Computed values

PET-MAD-S 1.6 (machine-learned potential) run on TlHgRhI6 [P312] finished: stiffness matrix element C44 = 6.98 GPa, polycrystalline Poisson's ratio ν (Hill average) = 0.357, polycrystalline longitudinal sound velocity = 1.845 km s⁻¹, polycrystalline shear wave velocity = 0.870 km s⁻¹, Debye temperature from elastic constants = 85.14 K
PET-OMat-S (machine-learned potential) run on W4VC5 [P-6m2, No. 187] finished: stiffness matrix element C44 = 205.4 GPa, polycrystalline Poisson's ratio ν (Hill average) = 0.230, polycrystalline longitudinal sound velocity = 7.030 km s⁻¹, polycrystalline shear wave velocity = 4.163 km s⁻¹, Debye temperature from elastic constants = 630.3 K